{"formula": "orthorhombic antipolar Hf0.5Zr0.5O2 (space group No. 61, Pbca) containing cerium on 12.5% of its cation sites", "case": "in-plane lattice fixed to the polar phase's (001) plane at +2% biaxial strain, most stable orientation of this phase, one Hf14Zr14Ce4O64 special quasirandom structure", "xc": "r2SCAN", "remark": "not checked against measurements", "energy relative to the polar Pca21 film [meV per formula unit]": -5.4}
{"formula": "reaction Ti(N(CH3)2)2Cl2* → Ti(N(CH3)2)2Cl* + Cl* on Al-terminated γ-TiAl(110) precovered with 7.3 Cl per nm²", "case": "surface cell area 1.37 nm²", "xc": "RPBE//rev-vdW-DF2", "remark": "the layer has a lower arrangement that the search missed; the saddle has no imaginary mode on a rigid slab; the surface itself rearranges; counts from the reactant's rearranged layer; the top may be too high, as its layer is in a higher form than the reactant's; the search may have missed a lower arrangement of the layer; may include a further rebuilding of the surface; the layer is metastable; any barrier to entering the layer is left out", "energy of the transition state relative to the gas-phase reactant [eV]": 2.97}
{"formula": "Ti at the Cu/rock-salt TaN coincidence interface (Cu(111) ∥ TaN(111), Ta-terminated)", "case": "solute on the most compressed Cu site, one per 0.72 nm², 13:9 cell match, 13.9° rotation, TaN strain -2.3% and -2.3%", "xc": "r2SCAN", "remark": "not checked against measurements; an idealized interface, with no sites tried inside the TaN; the partner has distorted", "segregation energy from a substitutional site in bulk Cu (negative if bound) [eV]": 0.03}
{"formula": "GaP", "case": "zinc–magnesium defect pair (Zn_Ga–Mg_Ga), charge -1, spin 1/2, about Cs symmetry, nucleus: P with 4 Ga at 2.36 to 2.37 Å, 7.54 Å from the atom with the most spin", "xc": "HSE06", "remark": "probably depends on the cell's size; the isotropic part lacks core polarization", "isotropic ³¹P hyperfine coupling a [MHz]": 13.9, "axial ³¹P hyperfine coupling b (A∥ = a + 2b) [MHz]": 13.0}
{"formula": "GaN", "case": "zinc–iron defect pair (Zn_Ga–Fe_Ga), charge 0, spin 2, about C1 symmetry, nucleus: Ga with 4 N at 1.94 to 1.98 Å, 3.2 Å from the atom with the most spin", "xc": "r²SCAN on HSE06 geometries", "remark": "the isotropic part lacks core polarization; in a test radical the isotropic part was over 25% off the all-electron value", "isotropic ⁶⁹Ga hyperfine coupling a [MHz]": 14.0, "axial ⁶⁹Ga hyperfine coupling b (A∥ = a + 2b) [MHz]": 1.54}
{"formula": "2H-WSe2:Br (P63/mmc, [Br] = 6.7×10²⁰ cm⁻³, 2.08% of Se sites)", "case": "non-SOC calculation, bulk layered phase, ordered array of charge-neutral dopants, undoped lattice constants from r2SCAN+rVV10", "xc": "r²SCAN on r²SCAN+rVV10 geometries", "remark": "not checked against measurements", "shift on doping of the lowest level into which the conduction band edge splits [eV]": -0.141, "spectral weight of the lowest level into which the conduction band edge splits [%]": 45, "shift on doping of the second-lowest level into which the conduction band edge splits [eV]": -0.025, "spectral weight of the second-lowest level into which the conduction band edge splits [%]": 41, "shift on doping of the third-lowest level into which the conduction band edge splits [eV]": 0.046, "spectral weight of the third-lowest level into which the conduction band edge splits [%]": 9}
{"formula": "the reaction IrCl(CO)3* → IrCl(CO)2* + CO* on Ir(111) precovered with 3.9 C2H5 per nm²", "case": "1.03 nm² cell", "xc": "harmonic transition-state theory on RPBE//rev-vdW-DF2", "remark": "the layer rearranges into a higher form than its reference, and a lower one may exist; an adsorbed state may be short-lived; it may split as it lands; may be too fast, as any rise to the separated fragments isn't counted; the reactant is unbound in this method, so this means little", "log10 of the forward rate constant in s⁻¹ (200 °C)": 7.7, "log10 of the forward rate constant in s⁻¹ (300 °C)": 8.6, "log10 of the forward rate constant in s⁻¹ (400 °C)": 9.1}
{"formula": "non-crystalline Al3O3N", "case": "reaction Al-O + NH3 → Al-NH2 + H-O of one molecule with one Al-O bond, one typical site, r(Al–O) = 1.86 Å, CN of attacked Al = 5 O + 1 N, CN of leaving O = 3 Al, θ(Al–O–Al) = 129°, 140° from the reacting bond", "xc": "rev-vdW-DF2 on r²SCAN+rVV10 geometries", "remark": "barely checked against measurements; a learned potential made the glass; other bonds change too; probably about 0.2 eV too low, to judge by coupled cluster on molecules; the search is unsure in glasses with a metal; includes a lasting rearrangement of the glass", "transition-state energy (relative to the free gas and the empty glass) [eV]": 3.66}
{"formula": "SiO2 on InGaZnO4 (both amorphous)", "case": "Si atom (bonded to 4 O at 1.59 to 1.65 Å; 2.5 Å from the defect's centre; 2.6 Å into the amorphous SiO2 from the interface) at interstitial O (charge 0; 1.6 Å into the amorphous SiO2 from the interface) in a stack", "xc": "HSE06", "remark": "one small model of the interface", "intrinsic-atomic-orbital (IAO) charge of Si (ground state) [e]": 1.83}
{"formula": "elementary step SiH2Cl2* → SiHCl2* + H* on the Co/Si-terminated CoSi(100) surface precovered by 3.2 Me-amd nm⁻²", "case": "1.56 nm² cell, Me-amd: N,N'-dimethylacetamidinate", "xc": "rev-vdW-DF2", "remark": "this method missed its lab check on clean surfaces' barriers; it may split as it lands; the layer has a lower arrangement that the search missed; only an estimate, as no saddle converged; the top lies below the separated reactants or products", "activation barrier from the adsorbed reactant [eV]": -0.05}
{"formula": "α-quartz SiO2", "sg": "P3221", "case": "Ag on Si's site, net spin 2 μB at charge +1 and 1 μB at charge 0", "xc": "r2SCAN", "remark": "the same atoms are lower as another defect; one charge would lose its carrier to a band; such values missed their lab check", "effective phonon energy (charge +1, along the +1/0 configuration coordinate) [meV]": 12, "relaxation energy (charge 0, from the geometry of charge +1) [eV]": 0.64, "Huang Rhys factor (charge 0, from the geometry of charge +1)": 23, "effective phonon energy (charge 0, along the +1/0 configuration coordinate) [meV]": 15, "emission width at 0 K (electron capture at charge +1) [eV]": 0.50}
{"formula": "zircon (ZrSiO4)", "case": "phosphorus substituting for silicon (P_Si), charge 0, spin 1/2, about Cs symmetry, nucleus: Si with 4 O at 1.61 to 1.63 Å, 3.67 Å from the atom with the most spin, mean of 2 alike", "xc": "HSE06", "remark": "this charge is never the stable one; the isotropic part lacks core polarization", "isotropic ²⁹Si hyperfine coupling a [MHz]": -0.07, "axial ²⁹Si hyperfine coupling b (A∥ = a + 2b) [MHz]": -0.58}
{"formula": "Si–C bond cleavage in the SiC or SiCO cluster model SiF3-CH2Si(OH)3 by OH⁻ in aqueous solution", "case": "explicit solvation by 3 further H2O, 1 mol dm⁻³ etchant, associative mechanism as an alternative to the lowest route found", "xc": "ωB97M-V/C-PCM//B3LYP-D4", "remark": "this method missed its lab check", "Gibbs energy barrier at 25 °C (largest rise from the reactants or any minimum reached first) [kJ/mol]": 146.8}
{"formula": "monoclinic ZrO2", "sg": "P21/c", "case": "Cl on O's site next to Ge on Zr's site, charge 0, spin 1/2, on the O site with 3 Zr at a mean 2.09 Å, about C1 symmetry, nucleus: Cl with 1 Ge at 2.43 Å, 2 Zr at 2.44 to 2.53 Å and 2 O at 2.71 to 2.72 Å, part of the defect, 2.43 Å from the atom with the most spin", "xc": "r²SCAN on HSE06 geometries", "remark": "this charge is never the stable one", "quadrupole coupling eQVzz/h of ³⁵Cl [MHz]": -12.2, "net spin on the atom (in its Voronoi cell) [electrons]": 0.093}
{"formula": "entrance-channel complex of the gas-phase Si(OCH3)3(CH2CH2CH3) + Si(OH)(OSiH3)3 → Si(OH)(OCH3)2(CH2CH2CH3) + Si(OCH3)(OSiH3)3 reaction", "case": "singlet; second reactant: a molecular model of a lone silanol; surface modeled: silica", "xc": "PBE0-D3(BJ)//ωB97X-D3(BJ)", "remark": "not checked against measurements", "enthalpy at 298 K relative to the separated reactants [kJ/mol]": -52.6}
{"formula": "wurtzite GaN with 8.33% Sr and 8.33% Zr on the cation sublattice", "case": "zero stress, one Ga40Sr4Zr4N48 special quasirandom structure (SQS)", "xc": "HSE06", "remark": "not checked against measurements", "electromechanical coupling kt² [%]": 2.4}
{"formula": "amorphous HfO2 with 6.7 OH/nm²", "case": "band of the Hf-Cl stretch of Cl bonded to Hf (mixed with the antisymmetric Hf-O stretch of OH bonded to two Hf; the higher in wavenumber of 2 such; one mode per cell) at the reacting site after the step O-HfCl3* + H2O → O-HfCl2(OH)* + HCl (earlier: HfCl4 binds at O-H and loses Cl as HCl), cell area 1.2 nm²", "xc": "r²SCAN+rVV10", "remark": "not checked against measurements; one small patch, and a learned potential made the glass; the product may have lower forms; less sure, as it couples to atoms that were held", "infrared intensity (per cell, field normal to the surface) [km/mol]": 20}
{"formula": "Nb4N3", "sg": "I4/mmm, tetragonal", "case": "tin diffusion via vacancies, at a Nb lattice site with a paired Nb vacancy, rich limits bounded by the pure elements or by spontaneously forming vacancies, no competing compounds included", "xc": "r2SCAN", "remark": "this method missed its lab check; diffusion in real samples may be far faster", "activation energy of diffusion with equilibrium vacancies (Nb-rich) [eV]": 4.67, "activation energy of diffusion with equilibrium vacancies (N-rich) [eV]": 3.04}
{"formula": "a-InGaZnO (In:Ga:Zn = 2:3:1)", "case": "O atom (bonded to 1 Ga and 2 Zn; 3.96 Å from the defect) at an O vacancy (charge +2; the missing O was bonded to 1 In and 2 Ga; nearest metals Ga at 2.0 Å, In at 2.0 Å, Ga at 3.0 Å, Ga at 3.1 Å and Ga at 3.5 Å)", "xc": "HSE06 on r²SCAN geometries", "remark": "such values missed their lab check; a learned potential made the glass", "quadrupole coupling C_Q of ¹⁷O [MHz]": 4.75}
{"formula": "pristine TiN (100) facet", "case": "C atom (in CH3AlCl; bonded to 3 H and Al) of the adsorbed product of the step AlMe2Cl → AlMeCl* + Me*, adsorption density 0.86 nm⁻²", "xc": "RPBE ΔSCF on r²SCAN+rVV10 geometries", "remark": "its lab check passed, but had no case like this; the program warned about the relaxation's electronic state; the product may have lower forms", "core-level C 1s binding energy (from the Fermi level, calibrated to one measured line) [eV]": 284.21}
{"formula": "cleavage of the Si-O bond of Si(OH)3-OPO(OH)2, a phosphosilicate-glass cluster model, by H2O with the help of NH3, in aqueous solution", "case": "explicit solvation by 3 further H2O, 1 mol dm⁻³ etchant, associative mechanism as an alternative to the lowest route found", "xc": "ωB97M-V/SMD//B3LYP-D4", "remark": "this method missed its lab check", "Gibbs energy barrier at 25 °C (largest rise from the reactants or any minimum reached first) [kJ/mol]": 52.3}
{"formula": "antipolar Pbca-HfO2 with 6.25% of the host cations replaced by yttrium and 6.25% by tantalum", "case": "in-plane lattice fixed to the polar phase's (001) plane at 0% biaxial strain, most stable orientation of this phase, one Hf28Y2Ta2O64 special quasirandom structure", "xc": "PBEsol", "remark": "not checked against measurements", "energy relative to the polar Pca21 film [meV per formula unit]": -14.9}
{"formula": "HfZrO4", "sg": "Pc", "case": "Ta on Hf's site next to a vacancy of O, polar orthorhombic phase, Hf and Zr in alternate (001) planes, charge -2, spin 1/2, on the O site with 1 Hf and 2 Zr at a mean 2.11 Å, about C1 symmetry, nucleus: O with 2 Zr at 2.08 to 2.20 Å, 1 Hf at 2.15 Å and 1 Ta at 2.38 Å, 2.38 Å from the atom with the most spin", "xc": "HSE06", "isotropic ¹⁷O hyperfine coupling a [MHz]": -6.94, "axial ¹⁷O hyperfine coupling b (A∥ = a + 2b) [MHz]": -2.95, "quadrupole coupling eQVzz/h of ¹⁷O [MHz]": -1.39, "field-gradient asymmetry η": 0.85, "net spin on the atom (in its Voronoi cell) [electrons]": 0.038, "net s spin on the atom (in its PAW sphere) [electrons]": 0.001}
{"formula": "CoAl", "sg": "Pm-3m, cubic", "case": "pure shear stress on the (112) plane in the [-1-11] direction", "xc": "PBEsol", "remark": "not checked against measurements", "engineering shear strain at the peak stress [%]": 38.5}